DFT results

formula & system & method & remark & result \\
\hline
InSbSe3 & neutral Sb-on-In antisite in a sheet, 20-atom cell & PBEsol & - & vertical distance between the top and bottom atoms 6.830 angstrom; mean radial shift ⟨Δr⟩ of the defect's first neighbours (negative if inward) 0.054 angstrom; largest host-atom relaxation distance 0.103 angstrom \\
Ga6Se3Te2S & V_Se (q = 0) center (site 2 of 2) in a sheet, 36 atoms per supercell & PBEsol & - & vertical distance between the top and bottom atoms 5.005 angstrom; mean radial shift ⟨Δr⟩ of the defect's first neighbours (negative if inward) -0.262 angstrom; largest host-atom relaxation distance 0.314 angstrom \\
NbMoS4 & As_S center (next to 2 Mo and 1 Nb) in a sheet, 12.5% As-doped & PBEsol & - & vertical distance between the top and bottom atoms 3.401 angstrom; average distance from the dopant site to its 3 nearest neighbors 2.604 angstrom; areal strain based on area per atom -0.561 % \\
SiTe2 & In substituting for Si in a sheet, 14.3% In & PBE & - & vertical distance between the top and bottom atoms 3.393 angstrom; average distance from the dopant site to its 6 nearest neighbors 2.951 angstrom; areal strain based on area per atom 1.820 % \\
Au & (111)-oriented film, ~12 Å thick, outermost Au replaced by Ag & PBEsol & doubtful & vertical distance between the top and bottom atoms 9.397 angstrom \\
GeAs & Al_Ge center (site 3 of 3) in a sheet, 5.56% Al-doped & r2SCAN & - & vertical distance between the top and bottom atoms 5.043 angstrom; average distance from the dopant site to its 4 nearest neighbors 2.493 angstrom; areal strain based on area per atom -0.360 % \\
Bi5SbTe9 & V_Te (q = 0) center (site 5 of 9) in a sheet, 30 atoms per supercell & r2SCAN & - & vertical distance between the top and bottom atoms 7.521 angstrom; mean radial shift ⟨Δr⟩ of the defect's first neighbours (negative if inward) -0.106 angstrom; largest host-atom relaxation distance 0.421 angstrom \\
ScInSb2Te6 & In_Sb (q = 0) center (site 1 of 2) in a sheet, 20 atoms per supercell & PBEsol & - & vertical distance between the top and bottom atoms 7.189 angstrom; mean radial shift ⟨Δr⟩ of the defect's first neighbours (negative if inward) -0.030 angstrom; largest host-atom relaxation distance 0.062 angstrom \\